Simulation summary

the transition state of the gas-phase oxidative addition Rh(CH2CHCH2)(CO)2 + SiH2Cl2 → RhH(CH2CHCH2)(SiHCl2)(CO)2, singlet path / ωB97X-D3(BJ) / r_Si–H (breaking bond): 1.69 Å / order of the breaking silicon-hydrogen bond from Mayer analysis: 0.54 / incipient Rh–Si bond distance: 2.43 Å / Mayer bond order of the incipient Rh···Si bond: 0.62 / incipient Rh–H bond distance: 1.67 Å / Mayer bond order of the incipient Rh···H bond: 0.44
the gas-phase ligand exchange SiH2Cl2 + BH3 → SiH3Cl + BH2Cl / ωB97X-D3(BJ) / length of the new silicon–hydrogen bond in the first reaction product: 1.48 Å / first-product Mayer bond order for the newly created Si–H bond: 0.95 / Hirshfeld atomic charge of silicon in product 1: 0.34 e
the first transition state in the aqueous oxidation of the Si-H bond of Si-H on the dimer of a nine-atom cage cut from Si(100) and capped with H (a cluster model of silicon) by H2O2, 3 further explicit waters, etchant at 1 mol/L, multistep oxidation; at this point: Si-O forms and 2 H transfers / B3LYP-D4/C-PCM / Si(central)–H(leaving) bond length: 1.494 Å / imag. freq. (abs. value): 80 cm^-1 / Si···O distance for the bond being formed: 2.161 Å / angle θ between the incipient bond and the bond to the leaving group (LG): 80 °
the gas-phase ligand exchange SiH3N(CH3)2 + SiCl4 → SiH2ClN(CH3)2 + SiHCl3 / ωB97X-D3(BJ) / d(Si-H) for the reacting bond of reactant 1: 1.49 Å / MBO(Si–H) for the reacting bond in the first reactant: 0.95 / first reactant's Hirshfeld charge on silicon: 0.34 e / Si–Cl bond length (reacting bond, second reactant): 2.02 Å / Mayer bond order of the reacting Si-Cl bond in the second reactant: 1.25 / q(Si) (Hirshfeld, second reactant): 0.34 e
activated complex of the gas-phase reaction in which Si₂H₆ silylates SiH₂I₂ to yield SiH₃SiHI₂ and SiH₄, singlet PES / ωB97X-D3(BJ) / r_Si–H (breaking bond): 1.59 Å / order of the breaking silicon-hydrogen bond from Mayer analysis: 0.54 / silicon–silicon separation in the breaking bond: 2.54 Å / breaking-bond Si-Si bond order (Mayer): 0.52 / Si–Si distance of the bond being formed: 2.63 Å / Mayer BO (Si-Si, forming): 0.47
intermediate in the aqueous oxidation of the Si-H bond of Si(GeH3)(SiH3)(OH)-H (a cluster model of SiGe) by H2O2, 3 further explicit waters, etchant at 1 mol/L, multistep oxidation; at this point: adduct / B3LYP-D4/C-PCM / Si(central)–H(leaving) bond length: 1.545 Å
gaseous SiH2(NEt2)⁺, singlet, cation of: (diethylamido)dihydridosilicon / ωB97X-D3(BJ) / center–ligand internuclear distance R(Si–H): 1.468 Å / Si–N interatomic distance: 1.633 Å / θ_H-Si-H: 123 ° / bond angle ∠(H–Si–N): 119 °
the first transition state in the aqueous oxidation of the Si-H bond of Si(OH)F2-H by peracetic acid, 3 further explicit waters, etchant at 1 mol/L, multistep oxidation; at this point: Si-O forms and H transfer / B3LYP-D4/C-PCM / Si(central)–H(leaving) bond length: 1.464 Å / imag. freq. (abs. value): 489 cm^-1 / Si···O distance for the bond being formed: 2.130 Å / angle θ between the incipient bond and the bond to the leaving group (LG): 75 °